DFT results

Sc₅GeTe₄ [C2/m, No. 12] / DFT-r2SCAN / density: 5.43 g/cm³ / energy above competing phases: 16 meV/atom / cohesive energy: 4.58 eV/atom / states at Fermi level: 0.50 per eV per atom
MnGa3(NO2)4(NO3)16 [P1] / r2SCAN+rVV10 / density: 2.45 g/cm³ / energy above competing phases: 8 meV/atom / cohesive energy: 3.81 eV/atom
Ga₃Sc₅ [P6₃/mcm, No. 193] / DFT-r2SCAN / density: 4.29 g/cm³ / cohesive energy: 4.17 eV/atom
MgZrB₂O₆ [R3̄, No. 148] / r2SCAN+rVV10 / density: 3.96 g/cm³ / energy above competing phases: 15 meV/atom / cohesive energy: 6.81 eV/atom